Simulation summary

With r2SCAN, we obtain for FeCoAs [#216] a max. atomic moment of 3.05 Bohr magnetons, a saturation magnetic polarisation Js of 1.13 T, a magnitude of the spin polarisation of the Fermi-level density of states of 100 % and an energy of the lowest non-ferromagnetic order relative to the ferromagnetic state of 125 meV per magnetic atom.
With r2SCAN, we obtain for FeIr3 [#194] a max. atomic moment of 3.17 Bohr magnetons, a saturation magnetic polarisation Js of 0.00 T, a magnitude of the spin polarisation of the Fermi-level density of states of 0.00 % and an energy of the lowest non-ferromagnetic order relative to the ferromagnetic state of -68 meV per magnetic atom.
With r2SCAN, we obtain for Ti2MnFeRuCu [#25] (remark: the magnetic order is undecided) a max. atomic moment of 3.60 Bohr magnetons, a saturation magnetic polarisation Js of 0.13 T, a magnitude of the spin polarisation of the Fermi-level density of states of 10 % and an energy of the lowest non-ferromagnetic order relative to the ferromagnetic state of -34 meV per magnetic atom.
With r2SCAN, we obtain for GdB2C [#55] (remark: the magnetic order is undecided) a max. atomic moment of 6.97 Bohr magnetons, a saturation magnetic polarisation Js of 0.00 T, a magnitude of the spin polarisation of the Fermi-level density of states of 0.00 % and an energy of the lowest non-ferromagnetic order relative to the ferromagnetic state of -4 meV per magnetic atom.